DFT results

a-InGaZnO$_4$ cooled at a rate of 270 × 10¹² K/s, O atom (bonded to 3 In and 1 Zn at 1.88 to 2.33 Å), no defects, quench #6
functional: DFT (r2SCAN)
remark: such values missed their lab check; a learned potential made the glass
quadrupole coupling C_Q of ¹⁷O: 2.39 MHz
field-gradient asymmetry η: 0.47

methylated amorphous SiO$_2$ with 2.8 × 10¹⁴ Si-CH$_3$/cm² and 1.4 × 10¹⁴ OH/cm² (SiOCH model), bis(cyclopentadienyl)cobalt adsorbed, 1.45 nm² periodic slab model
functional: r2SCAN+rVV10
remark: one patch of a glass that a learned potential made; the slab may have a lower form
shortest distance from the molecule's Co to the surface's H: 2.72 Å
net Bader charge of the adsorbed molecule: 0.03 e